rhombohedral Na2RuSbO6 in #148 / r2SCAN meta-GGA / ρ 4.80 g/cm^3 / cohesive energy of the solid 4.40 eV atom⁻¹
triclinic H4P3O2Cl7 in #1 / r2SCAN+D4 / ρ 1.76 g/cm^3
Be2SiO4 in I-42d / r2SCAN meta-GGA / ρ 3.22 g/cm^3 / energy relative to the most stable decomposition products 75 meV/atom / cohesive energy of the solid 6.31 eV atom⁻¹ [measured: Be2SiO4 (phenazite, R-3): density 3 g/cm³ (298 K)]
monoclinic Be2B2O5 in #4 / evGW0 from r2SCAN / E_g^dir (evGW₀) 12.34 eV
hexagonal Co3Ga in #194 / r2SCAN meta-GGA / calculated energy gap 0.00 eV
rhombohedral NiF3 in #148 / r2SCAN+U fit to orders, Monte Carlo / Curie point from a fit to magnetic orderings 84 K
Rb5Lu(O2)4 in I222 / r2SCAN meta-GGA / high-frequency dielectric constant ε_∞ (r2SCAN) 2.43
VCr2GeB4 in Pmmm / r2SCAN meta-GGA / maximum local magnetic moment 0.56 Bohr magnetons / μ_0M_s 0.00 T / abs((N_↑ − N_↓)/(N_↑ + N_↓)) at E_F 0.0 % / energy change from FM to the most stable non-FM ordering -3 meV per magnetic atom
cubic CaF2 in #225 / r2SCAN meta-GGA / incompressibility 90 GPa [measured: bulk modulus 84.5 GPa (fluorite, 298 K, adiabatic, from single-crystal elastic constants, pulse ultrasonic)]
cubic Rb2PoBr6 in #225, compare: elements / RPBE / RPBE equilibrium volume 44.95 Å³/atom / energy of formation E_f at the RPBE level -1.125 eV atom⁻¹
monoclinic AgFeCl6 in #10 / r2SCAN+rVV10 / maximum local magnetic moment 3.96 Bohr magnetons / μ_0M_s 0.00 T / energy change from FM to the most stable non-FM ordering -15 meV per magnetic atom
orthorhombic ScCoSi in #62 / r2SCAN meta-GGA / ρ 5.07 g/cm^3 / energy relative to the most stable decomposition products -57 meV/atom / cohesive energy of the solid 5.26 eV atom⁻¹
zinc-blende InP / r2SCAN meta-GGA / calculated energy gap 1.02 eV [measured: band gap 1.35 eV (cubic (-43m))]
TlLuSe2 in P-3m1 / r2SCAN+rVV10 / net magnetic moment μ 0.00 μB/atom
orthorhombic Y3Ru2Si3 in #63 / r2SCAN meta-GGA / ρ 5.95 g/cm^3 / energy relative to the most stable decomposition products -7 meV/atom / cohesive energy of the solid 5.78 eV atom⁻¹ / DOS at E_F 0.38 per eV per atom
cubic MgSc2S4 in #227 / r2SCAN+rVV10 / net magnetic moment μ 0.00 μB/atom
tetragonal LiMn4AlAs4 in #121 / r2SCAN meta-GGA / ρ 4.47 g/cm^3 / cohesive energy of the solid 3.44 eV atom⁻¹
hexagonal Sc3FeAl3Si2 in #189 / r2SCAN meta-GGA / net magnetic moment μ 0.00 μB/atom
cubic LiCaP in #216 / LAK / calculated energy gap 1.74 eV
monoclinic NiP2 / r2SCAN meta-GGA / ρ 4.55 g/cm^3 / energy relative to the most stable decomposition products 20 meV/atom / cohesive energy of the solid 4.22 eV atom⁻¹ [measured: density 4.576 g/cm³ (x-ray)]
tetragonal BaMnZnAs2 in #119 / r2SCAN meta-GGA / V/N 23.2 Å³/atom
monoclinic RbFeSe2 in #15 / r2SCAN+rVV10 / maximum local magnetic moment 3.33 Bohr magnetons / μ_0M_s 0.00 T [measured: ordered moment 2.66 μB (for Fe, moment perpendicular to chain)]
cubic Cs2TlBiI6 in #225 / r2SCAN meta-GGA / ρ 4.64 g/cm^3 / energy relative to the most stable decomposition products 27 meV/atom / cohesive energy of the solid 2.41 eV atom⁻¹
α-Li3N / DFT (PBE) / calculated direct band gap 1.27 eV